clean silicon (001) surface with a 2×1 reconstruction, reaction PH3(g) → PH2* + H* (dissociative adsorption) at the two atoms of one dimer (bare Si and bare Si), 2.36 nm² supercell by r²SCAN+rVV10 => length of the newly formed P-Si bond in the product 2.27 angstrom, length of the newly formed H-Si bond in the product 1.49 angstrom
first intermediate in the aqueous cleavage of the Ge-Ge bond of Ge(GeH3)(OH)2-GeH3 (a cluster model of germanium) by H2F3⁻, 3 further explicit waters, etchant at 1 mol/L, associative path; at this point: adduct by ωB97M-V/SMD//B3LYP-D4 => WBI(Ge–Ge_leaving) 0.94, intrinsic atomic orbital (IAO) charge on the Ge center 0.93 e, charge of the departing Ge atom in the intrinsic atomic orbital basis 0.27 e, bond order (Wiberg) of the new Ge–F linkage 0.34
low-density amorphous structure of InGaZnO$_4$ at 5.24 grams per cubic centimetre, In atom (bonded to 4 O; to 5 O without the defect; 2.23 Å from the defect) at an O vacancy (charge +2; the missing O was bonded to 1 In and 3 Zn; nearest metals In at 2.2 Å, Zn at 2.3 Å, Zn at 2.4 Å, Zn at 2.5 Å and Ga at 3.6 Å) by r2SCAN meta-GGA (remark: not checked against measurements; a learned potential made the glass; includes a lasting rearrangement of the glass; without the cell's charged background, about 0.2 eV higher per unit of positive charge; with the core hole its sign may differ) => initial-state In 1s core-level binding energy shift relative to the In average in the defect-free film -0.02 eV, change in the atom's initial-state In 1s binding energy on introducing the defect 0.17 eV
clean Rh(111) surface, surface Rh atom (bonded to H and 9 Rh, and to Si of the adsorbate; 0.1 Å above the adsorbate-free surface's top heavy atom; one of 3 alike) beside reacted SiH3(NMe2) (split into C2H6NSi (on Rh) and 3 × H (on Rh)), surface coverage 1.01 nm⁻² by r²SCAN+rVV10 (remark: other products may be lower) => d(Rh–H) 1.79 angstrom, length of the shortest rhodium–rhodium bond 2.67 angstrom, maximum Rh–Rh bond length 2.77 angstrom, r(Rh_surf–Si_ads) 2.27 angstrom
β-Si$_3$N$_4$ (P6$_3$/m, No. 176), $\mathrm{C_{N}}$–$\mathrm{P_{Si}}$, charge +1, spin 1/2, on the N site with 3 Si at a mean 1.73 Å, about Cs symmetry, nucleus: N with 3 Si at 1.73 to 1.75 Å, 2.82 Å from the atom with the most spin, mean of 2 alike by HSE06 hybrid DFT => net p-electron spin within the atom's projector augmented-wave sphere 0.050 electrons
elementary step CH$_3$C(C)C(C)CH$_3$* + O* → CH$_3$C(C)C(C)CH$_2$* + OH* on Ru(10$\bar{1}$1) by r²SCAN+rVV10//rev-vdW-DF2 (remark: not checked against measurements) => reaction energy at infinite separation of the adsorbed species 0.63 eV
NiSi (MnP-type) (011) twin GB with C interstitials, GB solute coverage = 3.01 atoms nm⁻² by r²SCAN + Landauer transport (remark: this method missed its lab check on pure metals' clean boundaries; may not be converged) => impurity-induced excess boundary resistance (resistance × area) 0.020 fΩ m², areal resistance 1.86 fΩ m², R̄ 51.1 %, Landauer conductance per unit area 0.2752 ×10¹⁵ S/m²
SiH$_4$/GaSb(110), clean surface, adsorbed without dissociation, 0.63/nm² by RPBE-D3//r²SCAN+rVV10 (remark: the same calculation in r2SCAN+rVV10 missed its lab check) => adsorption energy E$_{ads}$ (negative = exothermic) -0.24 eV
2H-WSe$_2$ (P6$_3$/mmc, No. 194), $\mathrm{O_{Se}}$, 2H polytype, at the measured lattice, charge 0, C3v symmetry, local vibrational mode: the 3rd highest of 3, mostly of atoms other than the defect's O, in a phonon gap by r2SCAN meta-GGA (remark: its lab check passed, but had no case like this) => harmonic vibrational frequency 157 cm^-1
initially bare Mo(110), after adsorbing 1.2 Br per nm², 0.84 nm² cell by rev-vdW-DF2//r²SCAN+rVV10 (remark: r2SCAN+rVV10 missed its lab check on level shifts) => work function Φ 4.65 eV, Δφ vs. the unmodified surface -0.13 eV
Al$_2$O$_3$/In$_{0.5}$Ga$_{0.5}$As(001) with the substrate ending in a cation plane, O atom (bonded to 4 Al at 1.86 to 2.05 Å; 5.2 Å from the defect's centre; 5.2 Å into the amorphous Al2O3 from the interface) at an O vacancy (charge +2; 5.8 Å into the amorphous Al2O3 from the interface) in a stack by PBEsol ΔSCF on HSE06 geometries (remark: atoms' shifts narrowly missed their lab check; one small model of the interface; the alloy is an ordered stand-in; atoms move off their sites) => O 1s binding energy shift relative to the average inside the defect-free amorphous Al$_2$O$_3$ 1.42 eV, initial-state (IS) core-level shift ΔE$_{IS}$ of O 1s, with the mean binding energy inside the defect-free amorphous Al$_2$O$_3$ taken as zero 1.77 eV, O 1s CLS, screening part (ref. mean line inside defect-free a-Al$_2$O$_3$) -0.35 eV
the reaction Mo(NH)(PF3)* → MoN(PF3)* + H* on Mo/N-terminated β-Mo2N(001) by rev-vdW-DF2 (remark: this method puts whole depositions too far uphill) => reaction energy at infinite separation of the adsorbed species 0.24 eV
Ir (Fm-3m), free-standing 0.65 nm diameter [100] nanowire, 9 atoms per repeat by r2SCAN meta-GGA (remark: magnetic here, unlike the bulk, perhaps spuriously) => mean change in bond length after relaxation, relative to the as-cut structure -3.0 %, maximum wire width measured from nucleus to nucleus 5.1 angstrom
Ru dissolved interstitially in a-Si:H with 10% H, E$_F$ − E$_{VBM}$ = E$_g$/2 by PBEsol on r²SCAN geometries (remark: not checked against measurements; a learned potential made the glass) => preferred charge state 0.00 e
C on B's site beside an adatom of H in free-standing monolayer h-BN by HSE06 hybrid DFT (remark: not checked against measurements) => formation energy when neutral (from graphite, H2 gas and α-B) 3.12 eV
amorphous SiN:H containing 20 at.% hydrogen (modeled as Si$_{44}$N$_{62}$H$_{26}$), one HF molecule, at one cell's limiting aperture, a ring window of 9 Si and 9 N atoms, centered 1.58 Å from the closest atom of the undeformed glass, nearest contact H–N 1.40 Å by PBE0-D3(BJ) on r²SCAN+rVV10 geometries (remark: not checked against measurements; the glass is a bond-switching model; for the intact gas, which may also react with the glass) => energy barrier for permeation from the gas phase to the highest saddle point on the most favourable path through the glass -0.04 eV, diffusion activation energy E$_D$ (maximum along the most favourable pathway through the glass, measured from the most stable site) 0.56 eV
gas-phase reaction Al(CH3)3 + SiF(OH)(OSiH3)2 → Al(OSiF(OSiH3)2)(CH3)2 + CH4, second reactant: a molecular model of a silanol beside a fluoride; surface modeled: silica by transition-state theory with Eckart tunneling on PW6B95-D3(BJ)//ωB97X-D3(BJ) (remark: not checked against measurements; overstated, as the saddle lies below the reactants) => log₁₀ of the rate coefficient in cm³ molecule⁻¹ s⁻¹ at 100 °C in the high-pressure limit -12.5, log₁₀ of the rate coefficient in cm³ molecule⁻¹ s⁻¹ at 200 °C in the high-pressure limit -13.3, log₁₀ of the rate coefficient in cm³ molecule⁻¹ s⁻¹ at 300 °C in the high-pressure limit -13.8, log₁₀ of the rate coefficient in cm³ molecule⁻¹ s⁻¹ at 400 °C in the high-pressure limit -14.1
the first intermediate in the aqueous cleavage of the Ge-O bond of GeCl3-OGeH3 (a cluster model of GeO2) by H2O2 (keeping its O-O bond), 3 further explicit waters, etchant at 1 mol/L, associative path; at this point: adduct by ωB97M-V/SMD//B3LYP-D4 => Wiberg bond order (WBO) of the germanium–oxygen bond to the leaving group 0.75, intrinsic atomic orbital (IAO) charge on the Ge center 1.27 e, charge of the departing O atom in the intrinsic atomic orbital basis -0.89 e
3C-SiC (F$\bar{4}$3m, No. 216), $\mathrm{K_{C}}$, charge state +3, free-carrier scattering neglected, defect concentration 1 × 10²⁰ cm⁻³ by PBEsol (partly with r²SCAN force constants) + T-matrix and Boltzmann transport (remark: the same calculation in r2SCAN missed its lab check on dopants that give free carriers; the defect's scattering is probably a little low; may not be converged in the phonon mesh; from a small supercell, whose images affect the defect strongly) => κ$_{ph}$ at 300 K for a 20 nm phonon-boundary scattering length 27.4 W/m-K, κ$_{ph}$ at 300 K for a 100 nm phonon-boundary scattering length 58.3 W/m-K, κ$_{ph}$ at 300 K for a 1000 nm phonon-boundary scattering length 96.8 W/m-K
amorphous phase of In-Ga-Zn-O with 1:3:6 cation stoichiometry, Zn atom (bonded to 4 O; 2.36 Å from the defect) at interstitial H (charge +1; as a hydroxyl; nearest metals Zn at 2.4 Å, Ga at 2.4 Å, Ga at 2.5 Å, Ga at 2.5 Å and Zn at 2.6 Å) by r2SCAN meta-GGA (remark: not checked against measurements; a learned potential made the glass; includes a lasting rearrangement of the glass; without the cell's charged background, about 0.2 eV higher per unit of positive charge; with the core hole its sign may differ) => initial-state Zn 1s core-level binding energy shift relative to the Zn average in the defect-free film 0.16 eV, change in the atom's initial-state Zn 1s binding energy on introducing the defect 0.02 eV
single Pt adatom on clean InP(110) by r²SCAN+rVV10 (remark: this method missed its lab check on metal adatoms; one such structure, met by chance) => ΔE$_{ads}$ relative to the free atom, after incorporation into or rearrangement of the surface -5.649 eV
SrRu2P2 (I4/mmm), r2SCAN structure by PBEsol + Boltzmann transport with a constant mean free path (remark: not checked against measurements) => transverse orbital magnetoresistance Δρ/ρ at Bλ = 100 T nm (averaged over three axes) 0.36 %, transverse orbital magnetoresistance Δρ/ρ at Bλ = 1000 T nm (averaged over three axes) 16 %, orbital magnetoresistance with field parallel to current (average of three axes, B times mean free path = 100 T nm) 0.058 %, orbital magnetoresistance with field parallel to current (average of three axes, B times mean free path = 1000 T nm) 1.7 %
Sn$_2$Cu$_2$Ca (C2/m, No. 12), r2SCAN-relaxed structure, b < c < a by PBEsol + Boltzmann transport with a constant mean free path (remark: not checked against measurements) => transverse orbital magnetoresistance Δρ/ρ at Bλ = 100 T nm (averaged over three axes) 1.2 %, transverse orbital magnetoresistance Δρ/ρ at Bλ = 1000 T nm (averaged over three axes) 34 %, orbital magnetoresistance with field parallel to current (average of three axes, B times mean free path = 100 T nm) 0.51 %, orbital magnetoresistance with field parallel to current (average of three axes, B times mean free path = 1000 T nm) 15 %
α-quartz SiO$_2$, $\mathrm{P_{Si}}$–$\mathrm{Vac_{O}}$, M$_{tot}$ = 0 μ_B at q = +3, M$_{tot}$ = 1 μ_B at q = +2, metastable state at q = +3 by HSE06 hybrid DFT (remark: the pair isn't bound at some charges; an unsure charge correction; the carrier changes its orbital on the way; such barriers missed their lab check, and real ones can be far lower) => classical hole trapping barrier from configuration-coordinate potential energy curves, defect charge +2 before capture 0.59 eV